P41212 SiO2(101) on R-3 BiI3(01-12) / r²SCAN+rVV10 with HSE06 band edges (remark: this method missed its lab check) / conduction offset (film less substrate): 3.23 eV
cubic cesium lead bromide (110) covered by tetragonal bismuth oxyselenide (103) / r²SCAN+rVV10 with HSE06 band edges (remark: this method missed its lab check) / conduction offset (film less substrate): -0.68 eV
orthorhombic bismuth sulfide (100) covered by tetragonal PZT 50/50 (100) [perovskite (110)] / r²SCAN+rVV10 with HSE06 band edges (remark: this method missed its lab check) / conduction offset (film less substrate): 0.83 eV
cubic bismuth germanate (110) covered by tetragonal CaGeN2 (100) / r²SCAN+rVV10 with HSE06 band edges (remark: this method missed its lab check) / conduction offset (film less substrate): 2.07 eV
Pna21 BiInO3(010) on Pbam PbZrO3(100) / r²SCAN+rVV10 with HSE06 band edges / conduction offset (film less substrate): -0.96 eV
tetragonal bismuth oxytelluride (112) covered by orthorhombic AlInN2 (110) [wurtzite (10-10)] / r²SCAN+rVV10 with HSE06 band edges / conduction offset (film less substrate): 1.05 eV
tetragonal PZT 50/50 (110) [perovskite (100)] covered by orthorhombic magnesium orthosilicate (101) / r²SCAN+rVV10 with HSE06 band edges (remark: this method missed its lab check) / conduction offset (film less substrate): 2.25 eV
P42/mnm GeO2(100) on I-43d Bi4Si3O12(110) / r²SCAN+rVV10 with HSE06 band edges (remark: this method missed its lab check) / conduction offset (film less substrate): -1.99 eV